Calculated properties

crystal & space group & case & functional & remark & density of states within about 0.2 eV of the Fermi level [states/eV per atom] \\
\hline
rhombohedral Ag$_{2}$Cu$_{2}$Al intermetallic & R3m, #160 & (11$\bar{2}$0) slab, 7.0 Å thick layer & DFT-r2SCAN & doubtful & 0.226 \\
tetragonal RhCuAl$_{4}$ intermetallic & I422, #97 & (100) slab, 12.0 Å thick layer & DFT-PBEsol & - & 0.433 \\
(010)-oriented orthorhombic Hf$_{2}$CN surface & Pmmn, #59 & 6.9 Å thick layer & DFT-PBEsol & - & 0.234 \\
CoAuGe2 & Pmn21 & (100) surface, 3.6 Å film & DFT-PBE & - & 0.622 \\